DFT results

We ran r2SCAN on TaRuGa (space group P-62m, no. 189) and found that its mean interband ε2 from 800 to 2500 nm is 17.
We ran r2SCAN on Pd12CuBi3 (space group P4/mmm, no. 123) and found that its mean interband ε2 from 800 to 2500 nm is 56.
We ran r2SCAN on Hf2TiNiCu2Al3 (space group Amm2, no. 38) and found that its mean interband ε2 from 800 to 2500 nm is 41.
When MgAu2 (space group Cmcm, no. 63) is calculated with r2SCAN, the mean interband ε2 from 800 to 2500 nm is 40.
We ran r2SCAN on MgIr (space group C2/m, no. 12) and found that its mean interband ε2 from 800 to 2500 nm is 16.
We ran r2SCAN on Nb3InB2 (space group P63/mmc, no. 194) and found that its mean interband ε2 from 800 to 2500 nm is 29.
We ran r2SCAN on Ca2Fe2Co3C4 (space group Fmmm, no. 69) and found that its mean interband ε2 from 800 to 2500 nm is 22.
We ran r2SCAN on FeIr3Al2 (space group P4/mmm, no. 123) and found that its mean interband ε2 from 800 to 2500 nm is 21.
We ran r2SCAN on BaAuIn2 (space group Cmcm, no. 63) and found that its mean interband ε2 from 800 to 2500 nm is 29.
When ThRhSi3 (space group I4mm, no. 107) is calculated with r2SCAN, the mean interband ε2 from 800 to 2500 nm is 30.
We ran r2SCAN on ThPu2C2 (space group R-3m, no. 166) and found that its mean interband ε2 from 800 to 2500 nm is 28.
We ran r2SCAN on TiMn3Ga2C2 (space group P3m1, no. 156) and found that its mean interband ε2 from 800 to 2500 nm is 32.
We ran r2SCAN on Pd3Ag4 (space group Immm, no. 71) and found that its mean interband ε2 from 800 to 2500 nm is 19.
We ran r2SCAN on Mg2CoSi2 (space group C2/m) and found that its mean interband ε2 from 800 to 2500 nm is 29.
We ran r2SCAN on Hf7Co2Bi2 (space group Imm2, no. 44) and found that its mean interband ε2 from 800 to 2500 nm is 28.
We ran r2SCAN on Co2Pt3Cu (space group P4/mmm, no. 123) and found that its mean interband ε2 from 800 to 2500 nm is 43.